| Compound | Symmetry | System | Method | Remark | Result |
|---|---|---|---|---|---|
| Pb₄SSeTe₂ | R3m | +3% (0001) biaxial strain, out-of-plane dimension fixed | HSE | - | calculated energy band gap 0.88 eV |
| ZnGa6SiN8 | Pm | - | MACE-MPA-0+D3(BJ) (machine-learned potential) | - | shear modulus (VRH average) 99.78 GPa; VRH Young's modulus 249.9 GPa; Hill-averaged Poisson ratio 0.253; polycrystalline longitudinal sound velocity 7.210 km s⁻¹; polycrystalline shear wave velocity 4.149 km s⁻¹; θD^el 613.6 K |
| Ce₃ZrO₈ | P4/mmm | starting from the P4̄m2 structure | SevenNet-0+D3(BJ) (machine-learned potential) | - | heat of formation -3.49 eV atom⁻¹ |
| Li₈PbO₆ (octalithium plumbate) | R3̄ | -0.8% [0001] uniaxial strain | PBE0@PBE | - | calculated energy band gap 4.83 eV |
| GeO2 | C2/c | - | GGA-PBEsol | doubtful | directional harmonic mean hole mass ⟨1/mh*⟩⁻¹ 5.426 mₑ |
| MgVAsO₆ | Cm | at 1.5 gigapascals | HSE | - | calculated minimum direct band gap 3.871 eV |
| SiGe | P63/mmc | at 2 GPa | GFN1-xTB (tight binding) | - | average volume per atom 18.2 Å³/atom |
| Sr3TiRu2O9 | Cmmm | - | GGA-PBE | - | d_max from Ru to its first coordination shell 1.989 angstrom |